Computed values

Within r²SCAN shifted to the HSE06 gap, AmFO (R3̄m, no. 166) is found to have a long-wavelength limit of the optical refractive index n_∞ of 1.90, an electronic contribution to the dielectric constant of 3.62, a refractive index at 589 nm of 1.94, a static electronic birefringence of 0.039, a birefringence Δn at 589 nm of 0.054 and a reciprocal dispersive power of 31.

La₂O₆PuRb₃ (C2/m, no. 12) was studied in r²SCAN shifted to the HSE06 gap, where its long-wavelength limit of the optical refractive index n_∞ equals 1.90, its electronic contribution to the dielectric constant equals 3.62, its refractive index at 589 nm equals 1.97, its static electronic birefringence equals 0.116, its birefringence Δn at 589 nm equals 0.145 and its photon energy hν at the 1 per micron onset of direct absorption equals 2.54 eV.

Within r²SCAN+U shifted to the HSE06 gap, F₅FeMn (C2/c, no. 15) is found to have a long-wavelength limit of the optical refractive index n_∞ of 1.61, an electronic contribution to the dielectric constant of 2.60, a refractive index at 589 nm of 1.68, a static electronic birefringence of 0.155, a birefringence Δn at 589 nm of 0.196 and a photon energy hν at the 1 per micron onset of direct absorption of 2.79 eV.

BaAgAuTe2 (Cmme) was studied in r²SCAN+rVV10 shifted to the HSE06 gap, where its long-wavelength limit of the optical refractive index n_∞ equals 3.03, its electronic contribution to the dielectric constant equals 9.21, its refractive index at 589 nm equals 3.52, its static electronic birefringence equals 0.484, its birefringence Δn at 589 nm equals 0.581 and its photon energy hν at the 1 per micron onset of direct absorption equals 1.48 eV.

RbK2PbCl5 (Immm) was studied in r²SCAN+rVV10 shifted to the HSE06 gap, where its long-wavelength limit of the optical refractive index n_∞ equals 1.70, its electronic contribution to the dielectric constant equals 2.89, its refractive index at 589 nm equals 1.75, its static electronic birefringence equals 0.073, its birefringence Δn at 589 nm equals 0.099 and its reciprocal dispersive power equals 21.

Within r²SCAN shifted to the HSE06 gap, Cs₂NaO₁₂Pu₃ (R3̄m, no. 166) is found to have a long-wavelength limit of the optical refractive index n_∞ of 2.15, an electronic contribution to the dielectric constant of 4.60, a refractive index at 589 nm of 2.32, a static electronic birefringence of 0.200, a birefringence Δn at 589 nm of 0.368 and a photon energy hν at the 1 per micron onset of direct absorption of 2.87 eV.

ScTe₃Y (P2₁/m, no. 11) was studied in r²SCAN+rVV10 shifted to the HSE06 gap, where its long-wavelength limit of the optical refractive index n_∞ equals 3.04, its electronic contribution to the dielectric constant equals 9.22, its refractive index at 589 nm equals 3.48, its static electronic birefringence equals 0.131, its birefringence Δn at 589 nm equals 0.039 and its photon energy hν at the 1 per micron onset of direct absorption equals 1.60 eV.

Within r²SCAN shifted to the HSE06 gap, Ce₃N₁₁Si₆ (P4bm, no. 100) is found to have a long-wavelength limit of the optical refractive index n_∞ of 2.06, an electronic contribution to the dielectric constant of 4.23, a refractive index at 589 nm of 2.09, a static electronic birefringence of 0.063, a birefringence Δn at 589 nm of 0.070 and a reciprocal dispersive power of 40.

As measured, F2Mg (P42/mnm) has a size of the birefringence of 0.012 (single crystal, green light, optically positive). As measured, F2Mg (rutile, P42/mnm) has an electronic permittivity of 1.9. As measured, F2Mg (tetragonal, P42/mnm) has a refractive index of 1.38 (anisotropic). Within r²SCAN shifted to the HSE06 gap, F₂Mg (Imma, no. 74) is found to have a long-wavelength limit of the optical refractive index n_∞ of 1.25, an electronic contribution to the dielectric constant of 1.55, a refractive index at 589 nm of 1.25, a static electronic birefringence of 0.004, a birefringence Δn at 589 nm of 0.005 and a reciprocal dispersive power of 110.

NaS₃Tl (Cm, no. 8) was studied in r²SCAN+rVV10 shifted to the HSE06 gap, where its long-wavelength limit of the optical refractive index n_∞ equals 2.49, its electronic contribution to the dielectric constant equals 6.22, its refractive index at 589 nm equals 3.01, its static electronic birefringence equals 0.394, its birefringence Δn at 589 nm equals 0.558 and its photon energy hν at the 1 per micron onset of direct absorption equals 2.13 eV.

Within r²SCAN shifted to the HSE06 gap with spin–orbit coupling, F₆ITl (R3̄m, no. 166) is found to have a long-wavelength limit of the optical refractive index n_∞ of 1.79, an electronic contribution to the dielectric constant of 3.19, a refractive index at 589 nm of 1.84, a static electronic birefringence of 0.008, a birefringence Δn at 589 nm of 0.018 and a reciprocal dispersive power of 20.

Within r²SCAN+rVV10 shifted to the HSE06 gap, GdNaPo₂ (R3̄m, no. 166) is found to have a long-wavelength limit of the optical refractive index n_∞ of 2.85, an electronic contribution to the dielectric constant of 8.11, a refractive index at 589 nm of 3.53, a static electronic birefringence of 0.224, a birefringence Δn at 589 nm of 0.569 and a photon energy hν at the 1 per micron onset of direct absorption of 1.81 eV.